First-principles data

Within DFT (r2SCAN), Ni substituting for Al at the Σ3 (112)[1-10] symmetric tilt grain boundary in L1_2 Al$_{3}$Sc (Al substitutional site, 0.9 Å off the boundary plane, 1 solute/1.64 nm²) (remark: not checked against measurements) is found to have an E$_{seg}$ relative to a substitutional site in bulk Al$_{3}$Sc (negative if bound) of 0.08 eV.